compound & space group & case & functional & remark & a$_{iso}$(²⁷Al) [MHz] & axial part b of the aluminum-27 hyperfine interaction (A∥ = A$_{iso}$ + 2b) [MHz] \\
\hline
α-Al$_2$O$_3$ & #167 & germanium–nitrogen complex (Ge$_{\mathrm{Al}}$–N$_{\mathrm{O}}$), charge +1, spin 1/2, about C1 symmetry, nucleus: Al with 5 O at 1.86 to 1.98 Å and 1 N at 1.92 Å, 1.92 Å from the atom with the most spin & PBEsol on HSE06 geometries & the isotropic part lacks core polarization & -18.8 & 1.02 \\
AlN & - & calcium–vacancy complex (Ca$_{\mathrm{Al}}$–v$_{\mathrm{N}}$), charge +1, spin 1/2, about Cs symmetry, nucleus: Al with 4 N at 1.87 to 1.93 Å, 2.97 Å from the atom with the most spin, mean of 2 alike & DD-PBE0 on HSE06 geometries & the isotropic part lacks core polarization & 7.76 & 0.53 \\